Computed values

Crystal; Symmetry; Case; Method; Result
V2WRu; Fm-3m; -; r2SCAN meta-GGA; "elastic stiffness C11 501 GPa; elastic stiffness C12 153 GPa; elastic stiffness C44 104 GPa"
Fe5Co3; I4/mmm; -; r2SCAN meta-GGA; "hyperbolic window width 0.00 eV; average interband contribution to Im(ε) in the 800–2500 nm range 30"
Ag2PbNpBr8; P-1; -; r2SCAN+U; "shortest Ag–Br bond length 2.63 angstrom; shortest Np–Br bond length 2.75 angstrom; shortest Pb–Br bond length 2.99 angstrom"
MoP2O7; C2/c; -; r2SCAN+U shifted to the HSE06 gap; "calculated E_onset − Eg 0.14 eV; E_onset (direct absorption, α = 10/μm) 3.66 eV; direct absorption coefficient at 589 nm 3.5 per μm; η_max of an ideal 0.5 μm thick solar cell (direct transitions only) 17.8 %"
Cu3WSe4; P-43m; -; r2SCAN meta-GGA; N(EF) with SOC 0.60 per eV per atom
SnGeAsP; P3m1; -; r2SCAN+rVV10; "principal EFG component Vzz at the Sn site -0.60 ×10²¹ V/m²; tin electric field gradient (EFG) asymmetry parameter 0.00; principal EFG component Vzz at the Ge site -4.33 ×10²¹ V/m²; germanium electric field gradient (EFG) asymmetry parameter 0.00; Ge quadrupolar coupling constant CQ (absolute value) 20.5 MHz; highest Ge NQR frequency 3.42 MHz"
BaAgAl; C2/m; -; r2SCAN meta-GGA; elastic stiffness C46 -1.8 GPa
Ta2NbRu; P4/mmm; -; r2SCAN meta-GGA; "average Bader charge of Ta 0.63 e; average Bader charge of Nb 0.19 e; average Bader charge of Ru -1.45 e"
SrCaNi4Sn2; P-6m2; 119Sn Mössbauer spectrum; r2SCAN meta-GGA; "isomeric shift of Sn referred to CaSnO3 or SnO2 1.54 mm/s; nuclear quadrupole splitting of Sn -1.87 mm/s; principal EFG component Vzz at the Sn site 22.5 ×10²¹ V/m²; tin electric field gradient (EFG) asymmetry parameter 0.00"
C8H26Br6O4S4Te; P-1; -; HSE06 hybrid DFT; calculated energy band gap 3.37 eV
Hf6RuIn2; P-62m; -; r2SCAN meta-GGA; average interband contribution to Im(ε) in the 800–2500 nm range 32
Na2GeBr4; Pbam; -; r2SCAN+rVV10; "Ge quadrupolar coupling constant CQ (absolute value) 8.48 MHz; highest Ge NQR frequency 1.39 MHz"
La3RuAl; P-1; -; r2SCAN meta-GGA; "average QTAIM atomic volume of La 27.5 Å³; average QTAIM atomic volume of Ru 27.4 Å³; average QTAIM atomic volume of Al 34.3 Å³"
BaAg2GeAs; I4mm; -; r2SCAN meta-GGA; "Fermi-level DOS projected onto Ba 5d orbitals (per eV per Ba atom) 0.20; Fermi-level DOS projected onto Ag 4d orbitals (per eV per Ag atom) 0.059; Fermi-level DOS projected onto Ge 4s orbitals (per eV per Ge atom) 0.027; Fermi-level DOS projected onto Ge 4p orbitals (per eV per Ge atom) 0.49; Fermi-level DOS projected onto As 4s orbitals (per eV per As atom) 0.021; Fermi-level DOS projected onto As 4p orbitals (per eV per As atom) 0.24"
Sr3ZnIn2; Cmmm; -; r2SCAN meta-GGA; "per-atom electron population of the occupied Zn(3d) states 10; EF-referenced center of mass of the occupied Zn 3d partial DOS -7.20 eV; per-atom electron population of the occupied In(5s) states 1.7; EF-referenced center of mass of the occupied In 5s partial DOS -5.13 eV; per-atom electron population of the occupied In(5p) states 2.8; EF-referenced center of mass of the occupied In 5p partial DOS -1.19 eV"
Ra2HfSe2S2; I4/mmm; -; r2SCAN+rVV10; "E_hull 0.0 meV per atom; cohesion energy 5.26 eV per atom; density 6.81 g cm⁻³; ΔHf (incl. SOC) -2.170 eV per atom"
NpCuAs2; P4/nmm; -; r2SCAN meta-GGA; ΔHf -0.80 eV per atom
Ti2ReB2; P4/mbm; -; r2SCAN meta-GGA; "ε2 at 3 eV excluding the intraband (Drude) term 23; ε2 at 5 eV excluding the intraband (Drude) term 12"
Ni2RhS4; P-1; -; r2SCAN meta-GGA; "logarithmic derivative of the magnetic moment with respect to volume 3.83; bulk modulus (K) 97.4 GPa"
ScRuSi; P-62m; -; r2SCAN meta-GGA; "average QTAIM atomic volume of Sc 9.9 Å³; average QTAIM atomic volume of Ru 19.7 Å³; average QTAIM atomic volume of Si 16.5 Å³"
SrTi2Bi2O; P4/mmm; -; r2SCAN meta-GGA; "logarithmic derivative of the magnetic moment with respect to volume 1.89; bulk modulus (K) 65.6 GPa"
C22H16Ag4N14O12; P-1; -; r2SCAN+rVV10; "average QTAIM atomic volume of Ag 20.6 Å³; average QTAIM atomic volume of C 6.5 Å³; average QTAIM atomic volume of O 16.3 Å³; average QTAIM atomic volume of N 13.0 Å³; average QTAIM atomic volume of H 3.8 Å³"
SrCa4Sn15; P4/mmm; -; r2SCAN meta-GGA; (ρλ)_max (worst transport axis) 23.7 ×10⁻¹⁶ Ω m²
Ba2PuTiO6; Fm-3m; -; r2SCAN+U; "average QTAIM atomic volume of Ba 22.6 Å³; average QTAIM atomic volume of Pu 15.2 Å³; average QTAIM atomic volume of Ti 6.8 Å³; average QTAIM atomic volume of O 13.5 Å³"